MACE-MPA-0 (machine-learned potential) gives Va(Sc)× in C15 ScAl₂ (24-atom cell, Sc-rich) a formation energy E_f of 2.5 eV. DFT-HSE06 predicts that tetragonal Y₂Sn₃Sb (I4₁/amd, No. 141) has an electronic DOS in a window of about ±0.4 eV centered on the Fermi energy of 0.307 states/eV per atom. HISS gives an atomically thin sheet of monoclinic Ta₇Se₁₂ (C2/m, No. 12) (2 layers) an electronic DOS in a window of about ±0.2 eV centered on the Fermi energy of 0.305 states/eV per atom. DFT (LDA) predicts that Li substituting for Ag in Pd5Au4Ag2 (P-1) (1 in 6) has an electronic DOS in a window of about ±0.4 eV centered on the Fermi energy of 0.659 states/eV per atom. r2SCAN+SOC gives the (110) surface of Y5IrZn4 (P4/mmm) (9.9 Å film) (remark: doubtful: it includes the strain energy of another functional's geometry) a specific surface energy of 1.2 J/m^2. DFT-PBEsol predicts that Va(P)× (site 3 of 4) in orthorhombic ordered Ta₀.₇₅Nb₀.₂₅P (Pmm2, No. 25) (32-atom cell) has an electronic DOS in a window of about ±0.4 eV centered on the Fermi energy of 0.298 states/eV per atom. DFT-r2SCAN predicts that TaIr3Al2 (P4/mmm) has an electronic DOS in a window of about ±0.4 eV centered on the Fermi energy of 0.286 states/eV per atom. Stillinger-Weber (force field) predicts that orthorhombic Cd₂HgS₂Se (Imm2, No. 44) has a cell volume per atom of 26 Å^3/atom. r2SCAN+SOC gives orthorhombic ordered PtGe₀.₅Sn₀.₅ (Pmmn, No. 59) an electronic DOS in a window of about ±0.2 eV centered on the Fermi energy of 0.347 states/eV per atom. SOGGA predicts that the (110) surface of orthorhombic IrRh₃ (Pmmm, No. 47) (10.9 Å film) (remark: doubtful: it includes the strain energy of another functional's geometry) has a specific surface energy of 2.7 J/m^2. N12 predicts that the (110) surface of cubic MnRuCoSn (F4̄3m, No. 216) (8.6 Å film) has a magnetic moment of 1.0 μ_B/atom. WC predicts that Va(Al)× (site 3 of 5) in orthorhombic ordered Ga₀.₁₂₅Al₀.₈₇₅N (Amm2, No. 38) (48-atom cell) (remark: doubtful) has a net spin magnetization integrated over the cell of 0.028 Bohr magnetons and a maximum spin magnetic moment on a single atom of 0.003 Bohr magnetons. DFT-r2SCAN predicts that Sc substituting for Fe in LiLa2FeO6 (R-3) (1 in 4) (remark: not the ground state) has a calculated E_LUMO − E_HOMO of 0.000 eV. DFT-r2SCAN predicts that Ta5Ni4P4 (P-1) has a lattice parameter a of 3.502 Å, a unit-cell edge length b of 7.210 Å and a lattice parameter c of 7.210 Å. DFT-PBEsol predicts that Va(Sr)× (next to 4 Au and 8 Zn) in orthorhombic Sr₂AuZn₃ (Fmmm, No. 69) (36-atom cell) has an electronic DOS in a window of about ±0.4 eV centered on the Fermi energy of 0.616 states/eV per atom. PBEsol+D3 predicts that rhombohedral barium metasilicate (BaSiO₃) (R3̄m, No. 166) has a mh* (harmonic average over directions) of 1.732 m₀. DFT-HSE06 predicts that tetragonal CaZn₁₁ (I4₁/amd, No. 141) has an E_f of -0.2 eV atom⁻¹. OFR2 gives the (112̄0) surface of rhombohedral SrZn₃ (R3̄m, No. 166) (6.5 Å film) a workfunction of 3.4 eV. HISS+SOC predicts that the (110) surface of tetragonal HfTiMoNi (P4mm, No. 99) (6.7 Å film) (remark: doubtful: it includes the strain energy of another functional's geometry) has a specific surface energy of 2.3 J/m^2. DFT (LDA) predicts that the (010) surface of monoclinic TiMo₃ (P2₁/m, No. 11) (8.8 Å film) has an electronic DOS in a window of about ±0.2 eV centered on the Fermi energy of 0.861 states/eV per atom. BEEF-vdW predicts that Pt substituting for Rh in TaRh2Zn (I4/mmm) (1 in 16) has an energy of substitution of 0.0 eV. LDA+U predicts that Fe substituting for Cr in MgCrF6 (R-3) (1 in 4) (remark: doubtful: the result may have an error that comes from the set-up or the analysis) has a calculated max. energy gap near EF of 1.048 eV. MS0 predicts that orthorhombic CaPtAl₄ (Cmcm, No. 63) (remark: doubtful: it includes the strain energy of another functional's geometry) has an E_f of -0.7 eV atom⁻¹. MS1 predicts that the (110) surface of SrScAgSSe2 (Cmcm) (7.7 Å film) has an electron affinity χ of 2.9 eV. DFT-r2SCAN gives monoclinic Bi₂MnNiO₆ (P2₁/c, No. 14) a calculated max. energy gap near EF of 1.233 eV and a calculated E_LUMO − E_HOMO of 1.233 eV. DFT-PBEsol gives monoclinic V₂OH₂F₂ (C2/c, No. 15) a magnetic moment of 0.6 μ_B/atom. DFT-HSE06 gives As(Ga) in tetragonal Ga₂S₂Te (I4₁md, No. 109) (1 in 12) an energy of substitution of 2.7 eV. DFT-r2SCAN predicts that Nb4Co3RuAl2 (C2) has a mass density of 7.898 g/cc, an average nearest-neighbor distance of 2.416 Å, a lattice parameter a of 8.304 Å, a unit-cell edge length b of 5.107 Å, a lattice parameter c of 7.969 Å and a β (conventional cell) of 118.9 degrees. DFT-r2SCAN predicts that the (001) surface of tetragonal FePt₂ (I4₁/amd, No. 141) (5.7 Å film) has a workfunction of 5.2 eV. WC gives S(O) (2-fold site) in monoclinic zinc tungsten oxide (1 in 16) (remark: doubtful: it includes the strain energy of another functional's geometry) an energy of substitution of 4.0 eV. PBEsol+DMFT predicts that N(Se) (next to 1 Pt and 2 Sn) in monoclinic VSn₂PtSe₈ (P2/m, No. 10) (1 in 16) has a maximum long-time d-shell magnetic moment in the paramagnetic phase of 1.372 Bohr magnetons and a largest instantaneous d-electron local moment of 2.125 Bohr magnetons. HSEsol gives the (112̄0) surface of rhombohedral ordered Ga₀.₇₅Al₀.₂₅As₀.₇₅Sb₀.₂₅ (R3m, No. 160) (10.2 Å film) an IP of 5.3 eV.